Simulation summary

crystal; symmetry; system; method; remark; result
rhombohedral BiInGa2O6; R-3; ordered R-3 structure with 100% unlike-atom pairs; PBE+D3; -; "mh* (harmonic average over directions) 2.158 mₑ; E − E(R3 ordering) 6.753 meV per atom"
HfZr2TiO8; Cm; -; GLLB-SC; doubtful; mh* (harmonic average over directions) 4.667 mₑ
trigonal Li2CuClBr2; P3m1; -; LDA; doubtful; mh* (harmonic average over directions) 1.885 mₑ
orthorhombic CaMgAsI; Pmm2; -; PBE; doubtful; mh* (harmonic average over directions) 1.942 mₑ
orthorhombic BaSrTi2O6; Pmm2; -; PBEsol; doubtful; mh* (harmonic average over directions) 1.143 mₑ
trigonal Al2SeS; P3m1; (0001) in-plane biaxial strain of +4.5%; PBE+D3(BJ); -; "mh* (harmonic average over directions) 0.457 mₑ; E(ε) − E(0) 32.43 meV per atom; average in-plane stress (tensile positive) 4.716 GPa"
hexagonal GaNbC2; P6_3mc; -; PBE; doubtful: the gap is so narrow that the bands may be inverted; mh* (harmonic average over directions) 0.756 mₑ
YCu2GaO4; P-3m1; -; PBEsol; doubtful; mh* (harmonic average over directions) 3.802 mₑ
orthorhombic NaScSe2O6; Pnma; [010]–[100] shear strain: +4.5%; PBEsol; doubtful: the cell isn't fully relaxed; "mh* (harmonic average over directions) 1.847 mₑ; E(ε) − E(0) -0.664 meV per atom; shear component of the stress tensor 0.550 GPa"
rhombohedral Hf8O13; R-3; -; vdW-DF2; doubtful; mh* (harmonic average over directions) 0.735 mₑ
antifluorite K2Te; -; -; LDA; doubtful; mh* (harmonic average over directions) 6.334 mₑ
tetragonal Cs2PbSnBr6; P4/m; -; PBEsol+D3(BJ); -; mh* (harmonic average over directions) 0.131 mₑ